Calculated properties

When tetragonal RuNb (space group P4/mmm) (-1% uniaxial strain along [110]) is calculated with SevenNet-0 (machine-learned potential), the energy relative to the unstrained cell is 0.253 meV/atom and the uniaxial stress, positive in tension is -0.522 GPa. When HfTaNb4N6 (space group Pm) (-3.6% uniaxial strain along [010]) is calculated with PET-OMAD-S (machine-learned potential), the energy relative to the unstrained cell is 18.27 meV/atom and the uniaxial stress, positive in tension is -16.06 GPa. When trigonal AlInCu2O4 (space group P-3m1) (-0.8% biaxial strain in the (0001) plane) is calculated with SevenNet-0+D3(BJ) (machine-learned potential), the energy relative to the unstrained cell is 0.973 meV/atom and the mean in-plane stress, positive in tension is -1.687 GPa. We ran GFN1-xTB (tight binding) on rhombohedral SnSiGe2 (space group R3m) (+2% biaxial strain in the (0001) plane) and found that its energy relative to the unstrained cell is 7.270 meV/atom and its mean in-plane stress, positive in tension is 2.215 GPa. We ran DFT-PBE on rhombohedral ZrSrN2 (space group R-3m) (-2.4% biaxial strain in the (0001) plane, other dimensions held) and found that its energy relative to the unstrained cell is 21.64 meV/atom and its mean in-plane stress, positive in tension is -10.20 GPa. When tetragonal NbTaCu6Te8 (space group P-42m) (+1.6% biaxial strain in the (110) plane) is calculated with DFT-PBEsol, the energy relative to the unstrained cell is 2.804 meV/atom and the mean in-plane stress, positive in tension is 1.147 GPa. When rhombohedral HgCdTe2 (space group R3m) (+1.5% uniaxial strain along [0001]) is calculated with DFT-PBE, the energy relative to the unstrained cell is 1.185 meV/atom and the uniaxial stress, positive in tension is 0.688 GPa. When orthorhombic AlGa3In2Sb6 (space group Pmm2) (+1.2% biaxial strain in the (100) plane) is calculated with PET-MAD-S 1.6 (machine-learned potential), the energy relative to the unstrained cell is 2.597 meV/atom and the mean in-plane stress, positive in tension is 1.104 GPa.